First-principles data

GeGaSbTe$_4$, ultrathin sheet, double layer, interlayer rotation 180°, Te at the Sb top site
functional: LDA
remark: doubtful
work function: 5.00 eV

PtTe, ultrathin sheet
functional: r²SCAN
work function: 4.82 eV

TaS$_2$, ultrathin sheet, bilayer, 0° twist, S at the hollow site
functional: PBE+rVV10L
work function: 5.96 eV

InBiPBr, sheet, two layers, parallel, Bi over Br
functional: PBE+D3(BJ)
remark: doubtful
work function: 4.93 eV

ZrSeTe, ultrathin sheet, double layer, interlayer rotation 180°, Se at the Te top site
functional: LDA+SOC
work function: 5.16 eV

Al$_2$PbGeI$_2$, ultrathin sheet, parallel bilayer, I-on-Al stacking
functional: PBE+D3(BJ)
remark: doubtful
work function: 3.83 eV

GeSb$_2$S$_4$, ultrathin sheet, double layer, interlayer rotation 180°, S at the Sb top site
functional: PBE+SOC
remark: doubtful
work function: 4.83 eV

IrO2, sheet, two layers, turned 180°, O over O
functional: LDA
work function: 6.61 eV

NbS$_2$, ultrathin sheet
functional: rVV10
work function: 5.45 eV

HfTe$_2$, ultrathin sheet, double layer, interlayer rotation 180°, Te at the Hf top site
functional: SCAN
work function: 4.85 eV

VS$_2$, ultrathin sheet
functional: LDA
work function: 5.71 eV

C, ultrathin sheet, parallel bilayer, C-on-C stacking
functional: LDA
remark: doubtful
work function: 4.49 eV

TaSe$_2$, ultrathin sheet
functional: PBE+D3(BJ)
work function: 5.36 eV

MoSTe, sheet, two layers, turned 180°, Te over S
functional: LDA
remark: doubtful
work function: 6.08 eV

SnSTe, ultrathin sheet, parallel bilayer, Te-on-Te stacking
functional: r²SCAN+rVV10
remark: doubtful
work function: 5.75 eV

GeBi$_2$Te$_4$, ultrathin sheet, bilayer, 180° twist, Te on top of Te
functional: rev-vdW-DF2
remark: doubtful
work function: 4.44 eV